We ran DFT-r2SCAN on the (110) surface of AuGeP [C2] (ending in P over Au) and found that its work function Φ is 5.04 eV.
We ran DFT-r2SCAN on the (40-1) face of KTi5Se8 [C2/m] (terminated by Se over Se and Ti) and found that its work function Φ is 4.35 eV.